Simulation summary

We ran DFT (r2SCAN) on Y2Au2SiGe (Cm) (remark: doubtful: the average over energy may be far from the value at the Fermi level itself, and can even change the other way) and found that its electronic DOS in a window of about ±0.4 eV centered on the Fermi energy is 0.385 states/eV per atom. When the (110) surface of Pb2CdSeTe2 (C2/m) (8.3 Å film) is calculated with TM (remark: doubtful: it includes the strain energy of another functional's geometry), the specific surface energy is 0.30 J/m². We ran AM05 on Nb$_{4}$PtRh$_{11}$ intermetallic (I4/mmm, No. 139) (remark: doubtful: the average over energy may be far from the value at the Fermi level itself, and can even change the other way) and found that its electronic DOS in a window of about ±0.4 eV centered on the Fermi energy is 0.624 states/eV per atom. We ran DFT (r2SCAN) on platinum iron silicide (Pt$_{2}$Fe$_{3}$Si$_{2}$) (C2/m, No. 12) and found that its bulk modulus K is 177 GPa. We ran DFT (PBEsol) on a neutral Ga vacancy in a sheet of RhGaSe3 (20-atom cell, from the pure elements) and found that its ΔE$_{f}$ is 2.64 eV. We ran r²SCAN+D3(BJ) on substitutional Ir on the Ru site (site 2 of 3) in strontium ruthenium oxide (Sr$_{6}$Ru$_{3}$O$_{14}$) (P3, No. 143) (substitution level 1/6) (remark: not the ground state) and found that its electronic DOS in a window of about ±0.4 eV centered on the Fermi energy is 0.240 states/eV per atom, its spin polarization near E$_{F}$ is -66.22 %, its total spin magnetic moment of the cell is 10.99 μB and its highest spin moment of any atom is 1.734 μB. When the (11-20) face of InGa$_{3}$P$_{3}$As (R3m, No. 160) (9.9 Å slab) is calculated with HISS, the IP is 5.79 eV. We ran PET-MAD-S 1.6 (machine-learned potential) on substitutional Te on the S site (site 1 of 2) in Sc$_{8}$As$_{3}$SeS$_{4}$ (R-3m, No. 166) (substitution level 1/8) and found that its ΔE$_{sub}$ is 2.23 eV. We ran rev-vdW-DF2 on Ta4SeS11 (Pm) and found that its calculated E$_{g}$ is 0.00 eV. We ran hybrid DFT (HSE06) on substitutional Mg on the Nb site (12-fold site) in niobium boride (Nb$_{3}$B$_{2}$) (P4/mbm, No. 127) (substitution level 1/18) and found that its electronic DOS in a window of about ±0.4 eV centered on the Fermi energy is 0.260 states/eV per atom. We ran DFT (PBEsol) on substitutional Sn on the Al site (site 2 of 2) in indium aluminum nitride (InAl$_{2}$N$_{3}$) (R3, No. 146) (substitution level 1/8) (remark: doubtful) and found that its total spin magnetic moment of the cell is 0.097 μB and its highest spin moment of any atom is 0.018 μB. We ran TM on the (110) face of chromium iron silicide (CrFeSi) (F-43m, No. 216) (5.6 Å slab) (remark: doubtful) and found that its specific surface energy is 3.13 J/m².